When NbCo2Cu in Fm-3m ((001) plane strained biaxially by +0.75%) is calculated with r²SCAN, the lowest zone-centre optic mode frequency (negative when imaginary) is 209.1 1/cm.
We ran GAM on K3BrCl2F6 in C2/m and found that its ε∞ (isotropic average) is 2.105 and its direction-averaged n(0) is 1.451.
We ran PET-OMAD-S (machine-learned potential) on Mg4ZnO5 in R-3m and found that its bulk modulus B is 171 GPa.
We ran GGA-PBEsol on AgCu2PSe4 in I-42m and found that its lowest zone-centre optic mode frequency (negative when imaginary) is 17.15 1/cm, its average lattice thermal conductivity at 300 K is 0.845 W/(m K), its κL perpendicular to c at 300 K is 0.901 W/(m K), its c-axis κ_lat at 300 K is 0.735 W/(m K) and its mean phonon thermal conductivity κph at 300 K, excluding phonon-isotope scattering is 0.848 W/(m K).
When Sr3NbSn2O9 in P-3m1 is calculated with MACE-MPA-0 (machine-learned potential), the lowest zone-centre optic mode frequency (negative when imaginary) is -127.0 1/cm.
We ran r²SCAN on Si5C in Imm2 and found that its formation energy per atom is 0.1 eV atom⁻¹.
When SrSb2HfO6 in R3 is calculated with GGA-PBEsol, the calculated minimum direct energy gap is 3.246 eV.
We ran MS0 on Be2Zn2STe3 in P-4m2 and found that its calculated minimum direct energy gap is 1.767 eV.
We ran GGA-PBEsol on ScTl2InCl6 in R3 and found that its a is 7.556 Å, its mass per unit volume is 4.253 g/cm3 and its average nearest-neighbour interatomic distance is 2.669 Å.
When HfSnSe3Te in P3m1 is calculated with optB88-vdW, the formation energy per atom is -0.8 eV atom⁻¹.
We ran r²SCAN on Cs3Au2Br in Immm (at 2 GPa) and found that its a is 4.847 Å, its lattice constant b is 6.965 Å, its unit-cell edge length c is 15.02 Å, its mass per unit volume is 5.713 g/cm3, its average nearest-neighbour interatomic distance is 3.479 Å and its smallest first-neighbour distance of bromine is 3.482 Å.
When NaAuF4 (sodium tetrafluoroaurate) in C2/m is calculated with PBE0, the calculated band gap is 5.0 eV.
When Sc2RhZn in P4/mmm is calculated with HSE06, the bulk modulus B is 105 GPa.
We ran r²SCAN on Cu3AsS4 in P-43m ((001) plane strained biaxially by +1.6%) and found that its electronic density of states near the Fermi level (within about 0.2 eV) is 0.294 states/eV per atom, its strain energy is 2.591 meV/atom and its avg. in-plane stress (+ = tension) is 1.367 GPa.
When Ba2Ag2CoO2Se2 in I4/mmm is calculated with r²SCAN (remark: doubtful: it relaxed to a cell whose proportions differ from the given one's by over 8%), the total magnetic moment per atom is 0.3 μB per atom.
We ran PET-MAD-S 1.6 (machine-learned potential) on MgSnN2 (magnesium tin nitride) in I-42d (-2% uniaxial strain parallel to [100]) and found that its volume per atom is 14 Å^3/atom.
When Zr4Ti2AgIn in Pm is calculated with SevenNet-l3i5 (machine-learned potential), the G_VRH is 16.46 GPa, the Young's modulus E in the Hill approximation is 46.71 GPa, the frequency of the highest optical mode at Γ in the computed cell is 169.2 1/cm, the energy of mixing ΔE_mix (reference states: Zr6AgIn and Ti6AgIn, both in space group Pm-3) is 19.63 meV/atom, the ν (Hill average) is 0.419 and the longitudinal wave speed cL in a polycrystal is 4.160 km/s.
We ran GGA-PBEsol on Zn2Si2PSb3 in C2 and found that its lowest zone-centre optic mode frequency (negative when imaginary) is 59.49 1/cm.
When WMnAl in I4mm is calculated with HISS, the electronic density of states near the Fermi level (within about 0.2 eV) is 0.273 states/eV per atom, the average band velocity magnitude at EF is 4.147 10⁵ m/s, the G_VRH is 140.5 GPa, the Young's modulus E in the Hill approximation is 349.8 GPa, the elastic modulus C11 is 431.6 GPa and the elastic modulus C12 is 122.5 GPa.
We ran GGA-PBEsol on Ga3AlP2Sb2 in P3m1 ([11-20] axis strained by +2%, remaining dimensions unchanged) (remark: without LO-TO splitting) and found that its maximum zone-center phonon frequency (no LO-TO splitting) is 410 1/cm.
When Gd6TeO12 in R-3 is calculated with HSEsol, the calculated band gap is 4.4 eV.
When MgSiPSb in I2_12_12_1 (in the MgSiPAs lattice) is calculated with DD-r2SCANH, the calculated minimum direct energy gap is 1.180 eV.
We ran HSE06 on rhombohedral nickel carbide (remark: without LO-TO splitting) and found that its maximum zone-center phonon frequency (no LO-TO splitting) is 698 1/cm.
When TiTaMoRh in F-43m is calculated with GGA-PBEsol (remark: doubtful), the electronic density of states near the Fermi level (within about 0.2 eV) is 0.490 states/eV per atom.